MS0 gives Al3NiPt2Zr3 in P-62m a volume of 17.0 Å³/atom. DFT-PBEsol gives a (10-10) film of Mg3Sc3Pd2Au (about 12 Å thick (on the ordered crystal's own axes), with Cd for the outermost Mg) a mean distance to the nearest neighbour of 2.701 Å, a height between the outermost atoms of 10.78 Å and a distance from a replaced site to the nearest atom of the rest of the film of 2.732 Å. rVV10 gives Al2Se3 (aluminum selenide) in P3m1 a mean electron mass of 0.35 m_e. DFT (r2SCAN) gives KCsNH5 in Cm a highest zone-centre vibration of the computed cell of 3292 cm⁻¹. hybrid DFT (HSE06) predicts that a neutral vacant Re site in scheelite-type potassium perrhenate (periodic cell with 24 atoms) has a calculated gap between filled and empty levels of 0.940 eV, a net spin moment of the cell of 3 μB and a largest spin moment on one atom of 0.565 μB. hybrid DFT (HSE06) gives Al2SbP in P-4m2 a calculated band gap of 1.23 eV. B3LYP gives Al substituting for Ga (site 6 of 8) in Ga8P7As in P3m1 (1 in 24) a calculated widest gap near the Fermi level of 2.369 eV and a calculated gap between filled and empty levels of 2.369 eV. DFT-PBEsol gives RbCaCO3F in P-6m2 a shear modulus (Hill average) of 26.99 GPa, a Young's modulus (Hill average) of 69.71 GPa, an elastic constant C11 of 96.27 GPa, an elastic constant C12 of 33.62 GPa and an elastic constant C13 of 34.04 GPa.